{"compound": "Sc3TaRu4", "space_group": "I4/mmm", "system": "(104) surface", "method": "r2SCAN", "work function [eV]": 3.65}
{"compound": "LiTi4N4", "space_group": "I4/m", "system": "(310) surface", "method": "r2SCAN", "work function [eV]": 2.96}
{"compound": "GePt2Y", "space_group": "Pnma, #62", "system": "(101)-oriented surface", "method": "r²SCAN+rVV10", "work function [eV]": 3.28}
{"compound": "MoTiZr", "space_group": "Imma, #74", "system": "(100)-oriented surface", "method": "r2SCAN", "work function [eV]": 3.64}
{"compound": "Y3CBi", "space_group": "Cmmm", "system": "(100) surface", "method": "r2SCAN", "work function [eV]": 2.98}
{"compound": "Al4IrSi2Sr", "space_group": "P4/mmm, #123", "system": "(001)-oriented surface", "method": "r2SCAN", "work function [eV]": 2.40}
{"compound": "RuSb3Zr5", "space_group": "P6_3/mcm, #193", "system": "(0001)-oriented surface", "method": "r2SCAN", "work function [eV]": 3.38}
{"compound": "AcAu2Cd4", "space_group": "P4_2/mnm, #136", "system": "(201)-oriented surface", "method": "r2SCAN", "work function [eV]": 3.74}
{"compound": "NiPtY3", "space_group": "P2_1/m, #11", "system": "(001)-oriented surface, NSP calculation", "method": "r2SCAN", "work function [eV]": 2.92}
{"compound": "Ta3Te2", "space_group": "I4/mmm, #139", "system": "(001)-oriented surface", "method": "optB86b-vdW", "work function [eV]": 3.90}
{"compound": "BaAu2Bi2", "space_group": "P21/m", "system": "(111) surface", "method": "r²SCAN+rVV10", "work function [eV]": 3.97}
{"compound": "Mo4Ta3Ti2", "space_group": "I4/mmm, #139", "system": "(105)-oriented surface", "method": "LDA", "work function [eV]": 4.41}